First-principles data

| formula | system | method | remark | principal value of A(⁶⁹Ga) closest to zero [MHz] | intermediate-magnitude principal value of the ⁶⁹Ga hyperfine tensor [MHz] | ⁶⁹Ga A-tensor eigenvalue of largest magnitude [MHz] |
|---|---|---|---|---|---|---|
| GaN | Ge–vacancy defect pair (Ge(Ga)–Va(Ga)), charge +1, spin 3/2, about C1 symmetry, nucleus: Ga with 4 N at 1.92 to 1.97 Å, 4.77 Å from the atom with the most spin | HSE06 | the ground state is unsure; the isotropic part lacks core polarization | -33.8 | -34.5 | -34.8 |